{"compound": "SrCa3Ir", "space_group": "C2/m", "method": "r2SCAN meta-GGA", "CIE 1976 lightness": 75, "CIELAB red-green coordinate a*": 5, "b* value": 5, "CIE 1976 a,b chroma": 7}
{"compound": "In8Bi", "space_group": "I4/mmm, tetragonal", "method": "r2SCAN meta-GGA", "CIE 1976 lightness": 95, "CIELAB red-green coordinate a*": 0.00, "b* value": 0.00, "CIE 1976 a,b chroma": 0.00}
{"compound": "SrRhAs2", "space_group": "Imm2, orthorhombic", "method": "r2SCAN meta-GGA", "CIE 1976 lightness": 71, "CIELAB red-green coordinate a*": -2, "b* value": -1, "CIE 1976 a,b chroma": 2}
{"compound": "BaIrZnGa2", "space_group": "P4/mmm, tetragonal", "method": "r2SCAN meta-GGA", "CIE 1976 lightness": 71, "CIELAB red-green coordinate a*": -1, "b* value": -3, "CIE 1976 a,b chroma": 3}
{"compound": "Ca3AgIn2", "space_group": "Cmmm, orthorhombic", "method": "r2SCAN meta-GGA", "CIE 1976 lightness": 78, "CIELAB red-green coordinate a*": 5, "b* value": 1, "CIE 1976 a,b chroma": 5}
{"compound": "MgPtSi", "space_group": "Pnma, orthorhombic", "method": "r2SCAN meta-GGA", "CIE 1976 lightness": 81, "CIELAB red-green coordinate a*": 3, "b* value": 10, "CIE 1976 a,b chroma": 10}
{"compound": "Rh3Zn5", "space_group": "I4/mmm", "method": "r2SCAN meta-GGA", "CIE 1976 lightness": 80, "CIELAB red-green coordinate a*": 1, "b* value": 6, "CIE 1976 a,b chroma": 6}
{"compound": "Sc3Ni8Sn", "space_group": "R3m, rhombohedral", "method": "r2SCAN meta-GGA", "CIE 1976 lightness": 80, "CIELAB red-green coordinate a*": 0.00, "b* value": 1, "CIE 1976 a,b chroma": 1}
{"compound": "Sr2Pd3PtIn4", "space_group": "P-4m2, tetragonal", "method": "r2SCAN meta-GGA", "CIE 1976 lightness": 86, "CIELAB red-green coordinate a*": -4, "b* value": 15, "CIE 1976 a,b chroma": 15}
{"compound": "TiVGaC", "space_group": "P-6m2, hexagonal", "method": "r2SCAN meta-GGA", "CIE 1976 lightness": 76, "CIELAB red-green coordinate a*": 0.00, "b* value": 1, "CIE 1976 a,b chroma": 1}
{"compound": "Mg2Ag4Sn", "space_group": "Immm, orthorhombic", "method": "r2SCAN meta-GGA", "CIE 1976 lightness": 86, "CIELAB red-green coordinate a*": 0.00, "b* value": 0.00, "CIE 1976 a,b chroma": 0.00}
{"compound": "BaCaZnIn", "space_group": "F-43m, cubic", "method": "r2SCAN meta-GGA", "CIE 1976 lightness": 82, "CIELAB red-green coordinate a*": -3, "b* value": -1, "CIE 1976 a,b chroma": 3}
{"compound": "HfNi2Al5", "space_group": "I4/mmm", "method": "r2SCAN meta-GGA", "CIE 1976 lightness": 76, "CIELAB red-green coordinate a*": 0.00, "b* value": 3, "CIE 1976 a,b chroma": 3}
{"compound": "Ca3La3Si4", "space_group": "Amm2, orthorhombic", "method": "r2SCAN meta-GGA", "CIE 1976 lightness": 75, "CIELAB red-green coordinate a*": 0.00, "b* value": 0.00, "CIE 1976 a,b chroma": 0.00}
{"compound": "SrRh2SnSb", "space_group": "P4/nmm, tetragonal", "method": "r2SCAN meta-GGA", "CIE 1976 lightness": 76, "CIELAB red-green coordinate a*": 2, "b* value": 7, "CIE 1976 a,b chroma": 7}
{"compound": "YHfGa3", "space_group": "Cmcm, orthorhombic", "method": "r2SCAN meta-GGA", "CIE 1976 lightness": 73, "CIELAB red-green coordinate a*": 2, "b* value": 2, "CIE 1976 a,b chroma": 3}
{"compound": "Ti2Ir3Zn2", "space_group": "C2/m, monoclinic", "method": "r2SCAN meta-GGA", "CIE 1976 lightness": 77, "CIELAB red-green coordinate a*": 1, "b* value": -1, "CIE 1976 a,b chroma": 2}
{"compound": "Sr2CaPd3Sb4", "space_group": "P-4m2, tetragonal", "method": "r2SCAN+rVV10", "CIE 1976 lightness": 63, "CIELAB red-green coordinate a*": 6, "b* value": -4, "CIE 1976 a,b chroma": 7}
{"compound": "AuP3", "space_group": "Pmmn, orthorhombic", "method": "r2SCAN meta-GGA", "CIE 1976 lightness": 70, "CIELAB red-green coordinate a*": -1, "b* value": -4, "CIE 1976 a,b chroma": 4}
{"compound": "MoCr", "space_group": "Imma, orthorhombic", "method": "r2SCAN meta-GGA", "CIE 1976 lightness": 83, "CIELAB red-green coordinate a*": 1, "b* value": 3, "CIE 1976 a,b chroma": 3}
{"compound": "Ca4AgGa3", "space_group": "Pmm2, orthorhombic", "method": "r2SCAN meta-GGA", "CIE 1976 lightness": 81, "CIELAB red-green coordinate a*": 3, "b* value": 3, "CIE 1976 a,b chroma": 4}
{"compound": "YIrSb", "space_group": "Pnma, orthorhombic", "method": "r2SCAN meta-GGA", "CIE 1976 lightness": 69, "CIELAB red-green coordinate a*": 3, "b* value": 0.00, "CIE 1976 a,b chroma": 3}
{"compound": "Y3AsTe2", "space_group": "C2/m, monoclinic", "method": "r2SCAN+rVV10", "CIE 1976 lightness": 52, "CIELAB red-green coordinate a*": -4, "b* value": -6, "CIE 1976 a,b chroma": 7}
{"compound": "Ta2NiGe", "space_group": "P21/m", "method": "r2SCAN meta-GGA", "CIE 1976 lightness": 75, "CIELAB red-green coordinate a*": 1, "b* value": 3, "CIE 1976 a,b chroma": 3}